DFT results

| compound | space group | case | theory | remark | result |
|---|---|---|---|---|---|
| orthorhombic ordered Sn0.6Si0.2Ge0.2 | Imma, #74 | - | optB86b-vdW | - | mean density of states in a window of roughly ±0.4 eV centred on E_F 0.130 states/eV per atom |
| monoclinic Ca2GaPd6 | C2/m, #12 | - | r²SCAN+rVV10 | - | mean density of states in a window of roughly ±0.4 eV centred on E_F 0.351 states/eV per atom |
| rhombohedral HfRe3S4Te4 | R3m, #160 | - | optB88-vdW | - | mean density of states in a window of roughly ±0.4 eV centred on E_F 0.467 states/eV per atom |
| monoclinic Ag5Au5Sn2 | C2/m, #12 | cadmium at the gold position (next to 7 Ag, 3 Au and 2 Sn), substitution level 1/15 | BEEF-vdW | - | mean density of states in a window of roughly ±0.4 eV centred on E_F 0.279 states/eV per atom |
| TiCu3Zn4 | P4/mmm | Ag substituting for Cu (site 2 of 3), 1 in 12 | BEEF-vdW | - | mean density of states in a window of roughly ±0.4 eV centred on E_F 0.506 states/eV per atom |
| monoclinic Au2Ca3Sr4 | C2/m, #12 | - | DFT-HSE06 | - | mean density of states in a window of roughly ±0.4 eV centred on E_F 0.752 states/eV per atom |
| trigonal IrSn | P-3m1, #164 | - | DFT-HSE06 | - | mean density of states in a window of roughly ±0.4 eV centred on E_F 0.282 states/eV per atom |
| tetragonal In5Sn3 | P4/mmm, #123 | silicon at the indium position (site 1 of 3), substitution level 1/20 | GAM | - | mean density of states in a window of roughly ±0.4 eV centred on E_F 0.491 states/eV per atom |
| orthorhombic ordered YGa0.75Al0.25 | Pmm2, #25 | neutral yttrium-site vacancy (next to 2 Al and 5 Ga), supercell size: 32 atoms | DFT-PBEsol | doubtful: the average over energy may be far from the value at the Fermi level itself, and can even change the other way | mean density of states in a window of roughly ±0.4 eV centred on E_F 0.898 states/eV per atom |
| hexagonal GeN3Ti4 | P63/mmc, #194 | - | DFT-PBEsol | - | mean density of states in a window of roughly ±0.4 eV centred on E_F 0.452 states/eV per atom; shear modulus (VRH average) 141.2 GPa; E_VRH 350.7 GPa; elastic modulus C11 402.1 GPa; elastic modulus C12 141.1 GPa; elastic modulus C13 141.2 GPa |
| CaMn4Ge6 | I-42m | - | DFT-PBEsol | - | mean density of states in a window of roughly ±0.4 eV centred on E_F 0.681 states/eV per atom; spin polarization near the Fermi level -39.97 %; maximum spin magnetic moment on a single atom 1.498 μB |
| monoclinic Co2Cu3Ni2 | Cm, #8 | - | DFT-HSE06 | - | mean density of states in a window of roughly ±0.4 eV centred on E_F 0.301 states/eV per atom; spin polarization near the Fermi level -32.91 %; maximum spin magnetic moment on a single atom 2.072 μB |
| tetragonal AgTi12Zn3 | P4/mmm, #123 | - | HISS | - | mean density of states in a window of roughly ±0.4 eV centred on E_F 0.822 states/eV per atom |
| trigonal ordered PtSe1.5Te0.5 | P3m1, #156 | neutral antisite tellurium on the platinum sublattice (site 4 of 4), supercell size: 36 atoms | r²SCAN+SOC | doubtful: the average over energy may be far from the value at the Fermi level itself, and can even change the other way | mean density of states in a window of roughly ±0.4 eV centred on E_F 0.314 states/eV per atom |
| tetragonal Ni2RuW | P4/mmm, #123 | neutral hydrogen in an interstitial position, supercell size: 32 atoms | BEEF-vdW | - | mean density of states in a window of roughly ±0.4 eV centred on E_F 0.734 states/eV per atom |
| trigonal N4Sc2Zr3 | P-3m1, #164 | titanium at the scandium position, substitution level 1/8 | DFT-r2SCAN | - | mean density of states in a window of roughly ±0.4 eV centred on E_F 0.359 states/eV per atom; spin polarization near the Fermi level -6.41 %; maximum spin magnetic moment on a single atom 0.074 μB |
| SrZnSi | P63/mmc | Ge substituting for Si, 1 in 8 | HSE12s | - | mean density of states in a window of roughly ±0.4 eV centred on E_F 0.169 states/eV per atom |
| fluorite-type platinum dialuminide | - | cobalt at the aluminum position, substitution level 1/16 | DFT-r2SCAN | - | mean density of states in a window of roughly ±0.4 eV centred on E_F 0.409 states/eV per atom; spin polarization near the Fermi level -7.36 %; total spin moment m_s of the cell 1.86 μB; maximum spin magnetic moment on a single atom 2.035 μB |
| tetragonal AuMoTi2 | P4/mmm, #123 | - | DFT-HSE06 | - | mean density of states in a window of roughly ±0.4 eV centred on E_F 0.613 states/eV per atom |
| Co2Al5 | P63/mmc | Ir substituting for Co (12-fold site), 1 in 8 | mBEEF | - | mean density of states in a window of roughly ±0.4 eV centred on E_F 0.248 states/eV per atom |
| CuCd6InO8 | P-42m | - | DFT-r2SCAN | - | mean density of states in a window of roughly ±0.4 eV centred on E_F 0.154 states/eV per atom; spin polarization near the Fermi level -58.40 %; maximum spin magnetic moment on a single atom 0.432 μB |
| orthorhombic AlNb8 | Fmmm, #69 | neutral aluminum-site vacancy, supercell size: 36 atoms | DFT-r2SCAN | - | mean density of states in a window of roughly ±0.4 eV centred on E_F 1.070 states/eV per atom |
| MgPd4In3 | I4/mmm | - | DFT (LDA) | - | mean density of states in a window of roughly ±0.4 eV centred on E_F 0.348 states/eV per atom |
| orthorhombic MoO8VW2 | Cmmm, #65 | - | DFT-PBEsol | doubtful | mean density of states in a window of roughly ±0.4 eV centred on E_F 0.431 states/eV per atom; spin polarization near the Fermi level 0.35 %; shear modulus (VRH average) 125.6 GPa; E_VRH 325.7 GPa; maximum spin magnetic moment on a single atom 0.842 μB; Voigt-Reuss-Hill Poisson ratio ν_VRH 0.296 |
| NbPtGe | P21/m | - | DFT-PBEsol | - | mean density of states in a window of roughly ±0.4 eV centred on E_F 0.636 states/eV per atom; shear modulus (VRH average) 75.73 GPa; E_VRH 203.2 GPa; Voigt-Reuss-Hill Poisson ratio ν_VRH 0.342; longitudinal wave velocity of the polycrystalline aggregate 4.995 km s⁻¹; transverse acoustic velocity v_T in polycrystalline form 2.447 km s⁻¹ |
| Pt5SnSb | P4/mmm | Bi substituting for Sb, 1 in 4 | HISS | - | mean density of states in a window of roughly ±0.4 eV centred on E_F 0.293 states/eV per atom |
| hexagonal Au2CuSn3 | P6322, #182 | - | vdW-DF3-opt2 | - | mean density of states in a window of roughly ±0.4 eV centred on E_F 0.361 states/eV per atom |
| B2 CoGa | Pm-3m, #221 | magnesium at the gallium position, substitution level 1/16 | DFT-PBEsol | - | mean density of states in a window of roughly ±0.4 eV centred on E_F 0.579 states/eV per atom |
| tetragonal Fe7Ni6Pt | P4/mmm, #123 | - | DFT-r2SCAN | - | mean density of states in a window of roughly ±0.4 eV centred on E_F 0.625 states/eV per atom; spin polarization near the Fermi level -55.04 %; maximum spin magnetic moment on a single atom 2.940 μB |
| tetragonal AgCa2Y | P4mm, #99 | neutral yttrium-site vacancy, supercell size: 32 atoms | DFT-r2SCAN | - | mean density of states in a window of roughly ±0.4 eV centred on E_F 0.985 states/eV per atom |
| Ni3Ti-type Pt3Ti | - | gallium at the platinum position (site 1 of 2), substitution level 1/24 | DFT-r2SCAN | - | mean density of states in a window of roughly ±0.4 eV centred on E_F 0.606 states/eV per atom |
| hexagonal NPdTi2 | P63/mmc, #194 | - | TM | - | mean density of states in a window of roughly ±0.4 eV centred on E_F 0.758 states/eV per atom |